Simulation summary

a (110)-oriented ordered Mg0.75Zn0.25Se surface [P-43m, no. 215] (terminated by Mg2Se2 over MgZnSe2, from the bulk band edges) was studied in r2SCAN+rVV10, where its ionization energy equals 6.31 eV.

a (100)-oriented InMoO4 surface [Cmmm, no. 65] (terminated by O over InMoO2, from the bulk band edges) was studied in HSE06, where its ionization energy equals 7.04 eV.

The (001) surface of Ag2InGaTe4 [I-4] (ending in half a plane of AgGa over 2 Te, from the bulk band edges) was studied in r2SCAN+rVV10, where its ionization energy equals 4.63 eV.

Within r2SCAN, a (101)-oriented Ag4Bi2O5 surface [Pnna, no. 52] (terminated by BiO over O, from the bulk band edges) is found to have an ionization energy of 5.04 eV.